{"compound": "hydroxylated (001) surface of monoclinic HfO2 with 7.6 bridging OH groups per nm²", "system": "surface Hf atom (bonded to 7 O; 1.5 Å below the surface's top heavy atom; one of 4 alike)", "method": "HSE06 ΔSCF on r²SCAN+rVV10 geometries", "remark": "its lab check passed, but had no case like this; less sure for a transition metal in a compound", "Hf 4f7/2 CLS relative to the substrate component [eV]": 0.15}